## Ir3Ni (space group No. 123), Pd atom occupying a Ni lattice site (Pd_Ni), 1 in every 8 substituted
TM results
density of states within about 0.4 eV of the Fermi level: 1.129 states/eV per atom

## AlB2-type magnesium diboride
r2SCAN results
density of states within about 0.4 eV of the Fermi level: 0.218 states/eV per atom

## Y3Zn4Ga4 (space group No. 12)
LDA results
density of states within about 0.4 eV of the Fermi level: 0.280 states/eV per atom

## TiGaAl (space group No. 141), Zr atom occupying a Ti lattice site (Zr_Ti), 1 in every 8 substituted
HSE06 results
density of states within about 0.4 eV of the Fermi level: 0.318 states/eV per atom

## Ga7Al7O12F2 (space group No. 2), short dopant–dopant distance
r2SCAN+SOC results
density of states within about 0.4 eV of the Fermi level: 0.091 states/eV per atom

## TaNiP (space group No. 62)
mBEEF results
density of states within about 0.4 eV of the Fermi level: 0.315 states/eV per atom

## Cs2NbClI5 (space group No. 107), F atom occupying a Cl lattice site (F_Cl), 1 in every 4 substituted
PBEsol results
density of states within about 0.4 eV of the Fermi level: 0.721 states/eV per atom

## ZrPS (space group C2/m), neutral S vacancy, 30-atom cell
PBEsol results
density of states within about 0.4 eV of the Fermi level: 0.230 states/eV per atom

## Ti5CuAl4 (space group P4/mmm)
LDA results
density of states within about 0.4 eV of the Fermi level: 0.902 states/eV per atom

## AgCo3CuAl3 (space group No. 99)
PBEsol results
density of states within about 0.4 eV of the Fermi level: 0.733 states/eV per atom
spin polarisation near the Fermi level: -52.24 %
largest spin moment on one atom: 1.648 μB

## Ca3AlO (space group No. 221)
HSE06 results
density of states within about 0.4 eV of the Fermi level: 0.408 states/eV per atom

## MnFe14Co (space group No. 65)
N12 results
density of states within about 0.4 eV of the Fermi level: 1.026 states/eV per atom
spin polarisation near the Fermi level: 26.27 %
largest spin moment on one atom: 2.236 μB